First-principles data

corundum (alumina), nearest-neighbor Cl_{O}–H_{i} pair, charge 0 | r2SCAN meta-GGA | Bader charge of one Al atom 0.8 Å from the defect center: 2.47 e | O Bader charge averaged over 2 atoms located 1.6 Å from the center of the defect: -1.67 e | Bader charge of one O atom 2.4 Å from the defect center: -1.67 e | Bader charge of one Al atom 2.5 Å from the defect center: 2.49 e | O Bader charge averaged over 2 atoms located 2.6 Å from the center of the defect: -1.67 e | Bader charge of one O atom 2.7 Å from the defect center: -1.65 e
clean AlN(10-10) surface, surface Al atom (bonded to 3 N, and to Cl of the adsorbate; level with the adsorbate-free surface's top heavy atom; Al-N 1.84 to 1.94 Å, Al-adsorbate Cl 2.24 Å; one of 2 alike) beside intact adsorbed TiCl4, coverage 1.08 per nm² | r2SCAN on r2SCAN+rVV10 geometries (remark: partly dissociated, with a bond stretched by over 18%) | net Bader charge of the aluminum atom in the ground state: 2.40 e | Q_Bader of Al (final state, incl. core-hole charge): 2.63 e
clean RuAl(110) surface, surface Al atom (bonded to 6 Ru and 3 Al, and to 2 Si of the adsorbate; level with the adsorbate-free surface's top heavy atom) beside reacted trisilylamine (split into H4NSi3 (on Al and Ru) and 5 × H (on Ru)), coverage 1.00 per nm² | r2SCAN on r2SCAN+rVV10 geometries (remark: other products may be lower) | net Bader charge of the aluminum atom in the ground state: 2.01 e | Q_Bader of Al (final state, incl. core-hole charge): 0.59 e
hexagonal zirconium diboride (ZrB2) (space group No. 191), Al_{Zr} center | r2SCAN meta-GGA | q_Bader(Al): 2.26 e | local magnetic moment on Al: 0.0 μ_B | trace of the relaxation volume tensor: -4.6 Å³ | shortest Al-B interatomic distance: 2.52 Å | shortest Al-Zr interatomic distance: 3.14 Å